DFT results

[r²SCAN with the coupling to phonons] CdZr3O (space group Cmcm), spin-orbit: if heavy: γ (r2SCAN, with SOC correction if any) = 8.92 mJ/(mol K²)
[r²SCAN+U] MoAlO4 (space group Cmmm) (remark: without scattering by spins): r2SCAN+U phonon thermal conductivity in the a direction at 300 K from Boltzmann transport theory = 23.21 W/(m K), b-axis lattice thermal conductivity κl at T = 300 K from Boltzmann transport theory at the r²SCAN+U level = 18.26 W/(m K), r²SCAN+U Boltzmann transport lattice thermal conductivity κ_lat along [001] at 300 K = 23.87 W/(m K), maximum directional κL at 300 K from the r2SCAN+U phonon Boltzmann transport equation = 23.87 W/(m K), orientation-averaged κph at 300 K with all elements monoisotopic (Boltzmann transport, r2SCAN with a Hubbard U correction) = 22.45 W/(m K)
[r²SCAN] Ti2CSe (space group P63/mmc): density ρ = 5.78 g/cm³, E_hull (compound itself excluded from the hull) = -72 meV/atom, cohesive energy per atom = 6.09 eV per atom, Fermi-level density of states = 0.28 per eV per atom
[r²SCAN+rVV10] Mo2CrN6H6 (space group P63/mcm): density ρ = 4.78 g/cm³, cohesive energy per atom = 4.41 eV per atom
[r²SCAN] Cu2CaNaH6 (space group Fm-3m): atomic volume = 8.8 Å3/atom
[r²SCAN] Si15As11 (space group P2/m): atomic volume = 25.1 Å3/atom
[r²SCAN] ScPb3 (space group Pm-3m), (331) surface: surface energy = 0.35 J/m^2
[rev-vdW-DF2] La2Sr3Te10 (space group I4/mmm): magnetic moment per atom = 0.00 Bohr magnetons per atom
[GGA-PBEsol] Os4ReHf5 (space group R-3m): shear modulus μ = 120 GPa, modulus of elasticity in tension = 309 GPa
[HSE] RuTiYO6 (space group P2/c): computed smallest direct band-gap energy Eg,dir = 2.71 eV, computed band gap including spin-orbit coupling = 2.65 eV, density ρ = 5.10 g/cm³, E_hull (compound itself excluded from the hull) = 1 meV/atom
[r²SCAN+U] Be4Ti5B8O26 (space group I-4): computed smallest direct band-gap energy Eg,dir = 2.67 eV
[r²SCAN] Zn2CuS2I (space group P3m1): magnetic moment per atom = 0.00 Bohr magnetons per atom
[r²SCAN] HfLuC2 (space group R-3m): magnetic moment per atom = 0.00 Bohr magnetons per atom
[r²SCAN] Mo3W2Mg3N10 (space group Cmcm) (remark: the magnetic order is undecided): maximum local magnetic moment = 0.09 Bohr magnetons, magnetisation μ0M = 0.05 T, absolute spin polarisation at the Fermi level = 17 %
[r²SCAN] Sr2La3Nb3O14 (space group C2): atomic volume = 14.7 Å3/atom
[r²SCANh] V2O5 (space group P21/c): static relative permittivity = 24.8; vs experimental value: V2O5 (Pmmn): static permittivity 13.8
[LDA against the same mixture relaxed again] ScCoTe (space group F-43m), compare: mixture: formation energy with respect to competing phases (LDA) = -55 meV/atom
[strained cells' stresses (r²SCAN+rVV10)] Cd5Se4S (space group P3m1): longitudinal elastic modulus (AMSET input) = 74 GPa
[Boltzmann equation in PET-MAD, on a structure that the potential relaxed and DFT didn't] CuBe2AlSe4 (space group I-4), temperature: 300: directionally averaged lattice contribution to the thermal conductivity at 300 K (MLFF + BTE) = 12.53 W/(m K), lattice thermal conductivity along the most conductive direction at 300 K from the Boltzmann transport equation with a machine-learned potential = 12.98 W/(m K), MLIP-BTE phonon thermal conductivity at 300 K, minimised over all directions = 11.61 W/(m K), max-to-min anisotropy ratio of the phonon thermal conductivity at 300 K from BTE calculations with a machine-learned force field = 1.12, MLIP-BTE average κ_lat at 300 K with no isotope scattering = 12.90 W/(m K), average fractional linewidth Γ/ω at T = 300 K from the phonon BTE with an ML potential = 0.90 %
[r²SCAN] AlMgLi2 (space group F-43m): magnetic moment per atom = 0.00 Bohr magnetons per atom
[r²SCAN, of the electrons alone, at long wavelengths] Na12Sr2CaC9N18 (space group P-3m1): birefringence δ = 0.033, optical index n = 1.701
[r²SCAN+rVV10] InNaSb4(1 3 1) surface (space group F222) (remark: may be polar): surface energy = 0.43 J/m^2
[r²SCAN+rVV10] CsSnBi (space group P3m1): density ρ = 6.00 g/cm³, E_hull (compound itself excluded from the hull) = 13 meV/atom, cohesive energy per atom = 2.62 eV per atom
[GGA-PBEsol] Al4Co3Fe3Si2 (space group Imm2): atomic volume = 10.8 Å3/atom